DFT results

| Compound | Symmetry | System | Method | Remark | Result |
|---|---|---|---|---|---|
| 4H-SiC | P6_3mc, no. 186 | complex formed by substitutional Mg on the Si site and substitutional Ga on the Si site, 4H polytype, charge 0, spin 3/2, on the hexagonal site of Si and the quasi-cubic site of Si, about Cs symmetry, nucleus: C with 3 Si at 1.86 Å and 1 Mg at 2.17 Å, 3.34 Å from the atom with the most spin | r2SCAN on HSE06 geometries | - | net spin on the atom (in its Voronoi cell) 0.356 electrons |
| monoclinic HfO2 | - | complex formed by substitutional W on the Hf site and substitutional Si on the Hf site, charge -2, spin 1, about C1 symmetry, nucleus: Si with 3 O at 1.67 to 1.70 Å, part of the defect, 3.66 Å from the atom with the most spin | r2SCAN on HSE06 geometries | may be spin-contaminated | net spin on the atom (in its Voronoi cell) -0.594 electrons |
| low quartz (SiO2) | - | complex formed by substitutional Zr on the Si site and substitutional N on the O site, charge +2, spin 1/2, about C1 symmetry, nucleus: Si with 3 O at 1.58 to 1.69 Å and 1 N at 1.79 Å, 1.79 Å from the atom with the most spin | hybrid DFT (HSE06) | - | net spin on the atom (in its Voronoi cell) 0.011 electrons; net s spin on the atom (in its PAW sphere) -0.002 electrons; net p spin on the atom (in its PAW sphere) -0.003 electrons; net d spin on the atom (in its PAW sphere) 0.005 electrons |
| A-type La2O3 | - | complex formed by an O monovacancy and substitutional Y on the La site, charge -1, spin 1/2, on the O site with 6 La at a mean 2.73 Å, about C1 symmetry, nucleus: La with 7 O at 2.31 to 2.76 Å, 3.96 Å from the atom with the most spin | hybrid DFT (HSE06) | this charge is never the stable one; the defect's images may have set the spin's place | net spin on the atom (in its Voronoi cell) 0.005 electrons; net d spin on the atom (in its PAW sphere) 0.003 electrons; net f spin on the atom (in its PAW sphere) 0.002 electrons |
| diamond cubic Si | - | complex formed by an interstitial Na atom and an Au substitutional, charge -1, spin 1/2, about C1 symmetry, nucleus: Si with 4 Si at 2.35 to 2.36 Å, 5.89 Å from the atom with the most spin | PBEsol on HSE06 geometries | - | net spin on the atom (in its Voronoi cell) 0.034 electrons |
| zinc-blende GaAs | F-43m | Ga on As's site next to Zn on Ga's site, charge 0, spin 1/2, about Cs symmetry, nucleus: Ga with 4 As at 2.45 to 2.46 Å, 6.16 Å from the atom with the most spin, mean of 2 alike | hybrid DFT (HSE06) | probably depends on the cell's size | net spin on the atom (in its Voronoi cell) 0.017 electrons; net s spin on the atom (in its PAW sphere) 0.001 electrons; net p spin on the atom (in its PAW sphere) 0.013 electrons; net d spin on the atom (in its PAW sphere) 0.004 electrons |
| ZrHfO4 | Pc, no. 7 | substitutional Ag on the Hf site, polar orthorhombic phase, Hf and Zr in alternate (001) planes, charge 0, spin 1/2, about C1 symmetry, nucleus: Zr with 7 O at 2.09 to 2.26 Å, 2.09 Å from the atom with the most spin | hybrid DFT (HSE06) | - | net spin on the atom (in its Voronoi cell) -0.005 electrons; net s spin on the atom (in its PAW sphere) -0.002 electrons; net d spin on the atom (in its PAW sphere) -0.005 electrons |
| rutile SnO2 | - | substitutional Y on the Sn site, charge 0, spin 1/2, about Cs symmetry, nucleus: Sn with 6 O at 1.99 to 2.14 Å, 2.14 Å from the atom with the most spin | r2SCAN on HSE06 geometries | - | net spin on the atom (in its Voronoi cell) -0.007 electrons |
| diamond-cubic Ge | Fd-3m, no. 227 | interstitial Co atom, at the measured lattice, charge +1, spin 1, about Td symmetry, nucleus: Ge with 4 Ge at 2.45 to 2.49 Å and 1 Co at 2.53 Å, 2.53 Å from the atom with the most spin, mean of 4 alike | hybrid DFT (HSE06) | - | net spin on the atom (in its Voronoi cell) 0.018 electrons; net s spin on the atom (in its PAW sphere) 0.001 electrons; net p spin on the atom (in its PAW sphere) 0.014 electrons; net d spin on the atom (in its PAW sphere) -0.003 electrons |